BiNi2AlO6 (#14) by r2SCAN+U+rVV10 → density 7.32 g/cm³, energy above competing phases 68 meV/atom, states at Fermi level 0.20 per eV per atom
Cs2SnI4Cl2 (#12) by r2SCAN → formation energy -1.30 eV/atom